Q: What does r²SCAN ΔSCF on r²SCAN+rVV10 geometries give for a surface Hf atom (bonded to 3 O and 3 F, and to Cl of the adsorbate; 2.7 Å below the adsorbate-free surface's top heavy atom) beside intact adsorbed AlCl3 on non-crystalline HfO2 carrying 6.7 fluorine atoms per nm² of surface (surface coverage 0.84 nm⁻²) (remark: its lab check passed, but had no case like this; one small patch, and a learned potential made the glass; the surface is metastable, as it has a lower form; its calibration, in a metal, may not carry over; less sure for a transition metal in a compound)?
A: The core-level Hf 4f7/2 binding energy (from the vacuum level of the adsorbate-free surface, calibrated to one measured line) is 22.68 eV.